Sb5B24O2N22Br6F [P1]; HSE06; calculated E_g (direct) 1.21 eV